Calculated properties

Crystal & Space group & System & experiment & Functional & Remark & Result \\
\hline
CdMg2Bi2 & P-3m1 & - & - & SevenNet-l3i5 (machine-learned potential) & - & formation energy from the elements -0.1 eV per atom \\
Na$_2$ScBiSb & P4/nmm & pressurized to 0.5 GPa & - & DFT (LDA) & - & density of states N(E) averaged over approximately E$_F$ ± 0.2 eV 0.822 states/eV per atom \\
CdGeAs$_4$P$_2$ & P$\bar{6}$m2 & pressurized to 12 GPa & - & PBE+D3(BJ) & - & density of states N(E) averaged over approximately E$_F$ ± 0.2 eV 0.262 states/eV per atom \\
triclinic Na2H6SeSO10 & P1 & - & - & PBE0@PBE & - & computed VBM–CBM gap 6.9 eV \\
TaNb3N4 & R-3m & at 4 GPa & - & DFT-PBE & - & density of states N(E) averaged over approximately E$_F$ ± 0.2 eV 0.450 states/eV per atom \\
ZrTi$_6$N$_7$ & C2/m & - & - & DFT-PBEsol & - & density of states N(E) averaged over approximately E$_F$ ± 0.4 eV 0.397 states/eV per atom \\
B20 cobalt monosilicide & - & - & Debye temperature = 625 K (B20, from elastic constants) & DFT-PBEsol & - & polycrystalline longitudinal elastic wave velocity v$_l$ 7.767 km s⁻¹; S-wave velocity of the polycrystalline material 4.328 km s⁻¹; θ$_D$ from elastic constants 654.2 K \\
CdMnO$_2$ & R$\bar{3}$m & pressurized to 10 GPa & - & DFT-r2SCAN & doubtful & density of states N(E) averaged over approximately E$_F$ ± 0.2 eV 0.070 states/eV per atom; spin polarization near the Fermi level 87.48 % \\
SrAg$_2$ZrSn$_2$ & R3m & - & - & DFT-PBEsol & - & unit-cell parameter a 4.632 Å; lattice parameter c 24.10 Å; volumetric mass density 7.032 g/cm^3; average distance from each atom to its closest neighbor 2.795 Å; shortest Sr nearest-neighbour distance 2.979 Å; longest Sr bond length in the first coordination shell 3.492 Å \\
iron(III) tantalate & F222 & uniaxial strain ε = -0.8% along [100] & - & DFT-PBEsol & - & unit-cell parameter a 5.415 Å; cell length b 5.416 Å; lattice parameter c 9.965 Å; volumetric mass density 6.836 g/cm^3; average distance from each atom to its closest neighbor 1.961 Å; shortest Fe nearest-neighbour distance 1.967 Å \\
W$_2$MoO$_9$ & Cmmm & - & - & DFT-PBE & - & longest W bond length in the first coordination shell 1.917 Å \\
Na$_2$AgScF$_6$ & Fm$\bar{3}$m & - & - & DFT-PBEsol & - & volumetric mass density 3.215 g/cm^3; average distance from each atom to its closest neighbor 2.241 Å; unit-cell parameter a 8.645 Å; average Ag-site bond length (6 nearest neighbors) 2.328 Å \\
FeMg$_3$S$_8$ & R$\bar{3}$ & - & - & PET-OMat-S (machine-learned potential) & - & bulk modulus B$_0$ 79 GPa \\
NbWMoS$_6$ & Cm & +2% (100) biaxial strain & - & optB86b-vdW & - & density of states N(E) averaged over approximately E$_F$ ± 0.2 eV 0.331 states/eV per atom \\
HfReS$_2$Se$_2$ & P$\bar{6}$m2 & +2.4% (0001) biaxial strain & - & DFT-r2SCAN & - & density of states N(E) averaged over approximately E$_F$ ± 0.2 eV 0.367 states/eV per atom \\
Li$_7$TaO$_6$ & R3 & +1.5% (0001) biaxial strain & - & DFT-PBE & - & hole effective mass (harmonic mean over directions) 1.191 m0; strain energy E$_s$ 2.212 meV/atom; mean in-plane normal stress in the tension-positive convention 2.436 GPa \\